DFT results

Formula; Symmetry; System; Method; Remark; Total carbon spin population [electrons]; Total iron spin population [electrons]; Total silicon spin population [electrons]
4H-silicon carbide; P6_3mc; Fe(Si) center, 4H phase, +2 charge state, spin-1 state, on the Si h site, near-C_3v geometry; r2SCAN on HSE06 geometries; may be spin-contaminated; -0.49; 2.31; 0.18